Calculated properties

At the PBEsol on r²SCAN geometries level, a primary knock-on silicon atom in Si [Fd3̄m] (PKA coordinated by 4 Si, 144-atom supercell, 0 K, recoil direction [0.69 1 -0.38], 54° from the direction to a bonded neighbor, impact parameter 1.2 Å with the Si atom 4.3 Å ahead, single trajectory, PKA energy 11.9 eV) (remark: not checked against measurements) shows a trajectory's peak potential energy above that of the defect-free crystal of 9.05 eV. According to PBEsol on r²SCAN geometries, a recoiling N atom in Si3N4 (β-Si3N4 structure, off the threefold axes, bonded to 3 Si, 182-atom cell at 0 K, kicked along [-0.17 0.03 0.14 1], 56° from pointing at a bonded neighbour, on a line that passes 1.4 Å from the Si atom 1.0 Å ahead, one trajectory after a recoil of 20.6 eV) (remark: not checked against measurements) has a trajectory's peak potential energy above that of the defect-free crystal of 15.07 eV.